Calculated properties

Zn₂Ru (I4₁/amd, #141) / r2SCAN / interband ε2 (3 eV) 15 / interband ε2 (5 eV) 10
Y4PSe3 (Cmmm) / r2SCAN (remark: metallic, and in good metals electrons carry most of the heat) / bulk over shear modulus 1.68 / longitudinal sound speed 5.19 km/s / transverse sound speed 2.99 km/s / mean sound speed 3.32 km/s / Debye temperature 344 K / minimum lattice thermal conductivity 0.75 W/(m K)
Pt₉La₂Ca (R3̄m, #166) / r2SCAN / states at Fermi level with spin-orbit coupling 0.72 per eV per atom / cohesive energy with spin-orbit coupling 5.57 eV/atom
Sn₂NiHf₆ (P6̄2m, #189) / r2SCAN / absorption of a small sphere in water (400 to 700 nm) 16 μm²/μm³ / absorption of a small sphere in water (700 to 1350 nm) 5.1 μm²/μm³